{"formula": "interstitial H near the interface of HfO2/SiO2 on Si(001)", "case": "1.3 Å into the amorphous SiO2 from interface 1, the upper (001) face of Si against SiO2, bonded to 1 Si at charge +1, bonded to 1 Si at charge -1", "xc": "r2SCAN", "remark": "one site in one model; one charge is only metastable; its rebonding leaves an atom further out short of a bond; the same calculation in HSE06 missed its lab check", "defect level (0/-1) above E_V of silicon [eV]": -0.03}
{"formula": "interstitial H near the SiO2/Si(001) interface", "case": "d = 0.5 Å into Si from interface 1, O-bonded (1) for q = +1, Si-bonded (1) for q = -1", "xc": "TASK", "remark": "one site in one model; its depth differs with its charge; the same calculation in HSE06 missed its lab check", "defect level (+1/0) above E_V of silicon [eV]": 0.32, "defect level (0/-1) above E_V of silicon [eV]": 0.68}
{"formula": "V_O near the interfaces of a Hf0.5Zr0.5O2/SiO2 bilayer on Si(001)", "case": "2.2 Å into amorphous SiO2 from interface 4, the lower (001) face of Si against SiO2, site bonded to 2 Si", "xc": "r2SCAN", "remark": "one site in one model; one charge is only metastable; the same calculation in HSE06 missed its lab check", "defect level (+1/0) above E_V of silicon [eV]": -0.58}
{"formula": "V_Si near the Si3N4/Si(111) interface", "case": "1.7 Å on the Si side of interface 1, site bonded to 4 Si atoms", "xc": "HSE06", "remark": "one site in one model; one charge is only metastable; this method missed its lab check", "defect level (-1/-2) above E_V of silicon [eV]": 1.17, "separation of the Si conduction-band bottom from the -1/-2 charge-state transition level, E_CBM − ε [eV]": -0.04, "ε(-1/-2) − E_VBM, a-Si3N4 [eV]": 2.65, "E_c − E(-1/-2), amorphous Si3N4 [eV]": 1.79}
{"formula": "V_Si near the Si2N2O/Si(001) interface", "case": "5.2 Å on the Si side of interface 1, site bonded to 4 Si atoms", "xc": "HISS", "remark": "one site in one model; the same calculation in HSE06 missed its lab check", "defect level (+2/0) above E_V of silicon [eV]": 0.00}
{"formula": "V_O near the interfaces of an Al2O3/SiO2 bilayer on Si(001)", "case": "1.4 Å into amorphous SiO2 from interface 4, the lower (001) face of Si against SiO2, site bonded to 2 Si", "xc": "HISS", "remark": "one site in one model; includes a wider rearrangement of the stack; the same calculation in HSE06 missed its lab check", "defect level (+2/0) above E_V of silicon [eV]": 0.09}
{"formula": "near-interface P–H complex (P on the Si site) in Al2O3/Si(001)", "case": "3.2 Å into the silicon from its upper (001) interface with Al2O3 (interface 1)", "xc": "TASK", "remark": "one site in one model; one charge is only metastable; the passivant doesn't stay bonded at the defect; the same calculation in HSE06 missed its lab check", "defect level (+2/+1) above E_V of silicon [eV]": -0.06, "defect level (+2/0) above E_V of silicon [eV]": -0.10, "defect level (+1/0) above E_V of silicon [eV]": -0.14}
{"formula": "interstitial H near the HfO2/Si(001) interface", "case": "0.5 Å into the Si from interface 2, the lower (001) face of Si against HfO2, bonded to 1 O at charge +1, bonded to 2 Hf at charge -1", "xc": "HISS", "remark": "one site in one model; its depth differs with its charge; the same calculation in HSE06 missed its lab check", "defect level (+1/-1) above E_V of silicon [eV]": 1.07}